crystal & system & method & remark & shortest adsorbate–surface O–Al distance [Å] \\
\hline
RuO$_4$(ads) on clean Al(111) & molecular adsorption, coverage 0.91 nm⁻² & vdW-DF2 & the slab relaxes otherwise than in r2SCAN+rVV10; at best metastable, as a reacted form is lower in r2SCAN+rVV10 & 1.73 \\